{"compound": "NbZr3C4", "space_group": "Pmmm, #47", "method": "DFT (r2SCAN)", "formation enthalpy [eV per atom]": -0.98}